Simulation summary

SrPdIn (P-62m), (10-10) face, 6.5 Å film by GAM => calculated band gap 0.00 eV
InAlSe2 (I4/mcm) by SG4 => bulk modulus 36 GPa
ordered Hf0.5Ti1.5P (I4mm), neutral missing Hf atom, 30-atom cell by DFT-r2SCAN => density of states within about 0.4 eV of the Fermi level 0.667 states/eV per atom
LaIrRhAs2 (Cmme) by r2SCAN+SOC => density of states within about 0.4 eV of the Fermi level 0.574 states/eV per atom
C14 Be2Re, (10-10) face, 7.5 Å film by PET-OMat-S (machine-learned potential) => surface energy 3.56 J/m²
LaCoPoO6 (P312) by HSE12 => calculated widest gap near the Fermi level 3.449 eV, calculated gap between filled and empty levels 3.449 eV
ordered Ta7Si0.5Ge0.5 (Cmmm) by DFT-r2SCAN => calculated band gap 0.00 eV
HfCoNiIn (F-43m), (110) face, 4.4 Å film by DFT-HSE06 (remark: doubtful) => work function 4.22 eV